{"compound": "second transition state for In–N bond cleavage in InF2(H2O)-NHIn(OH)2(H2O) (InN cluster model) by H3PO4 in aqueous solution", "system": "3 further explicit waters, etchant at 1 mol/L, a path on which the metal first binds the new group; at this point: In-N breaks and H transfer", "method": "ωB97M-V/SMD//B3LYP-D4", "In-N Wiberg bond order (bond to the leaving group)": 0.10, "intrinsic atomic orbital charge on the central In [e]": 1.64, "intrinsic atomic orbital charge on the leaving N [e]": -1.01}
{"compound": "second transition state for In–N bond cleavage in InF2(H2O)-NHIn(OH)2(H2O) (InN cluster model) by HF in aqueous solution", "system": "3 further explicit waters, etchant at 1 mol/L, a path on which the metal first binds the new group; at this point: In-N breaks and 2 H transfers", "method": "ωB97M-V/SMD//B3LYP-D4", "In-N Wiberg bond order (bond to the leaving group)": 0.11, "intrinsic atomic orbital charge on the central In [e]": 1.65, "intrinsic atomic orbital charge on the leaving N [e]": -1.01}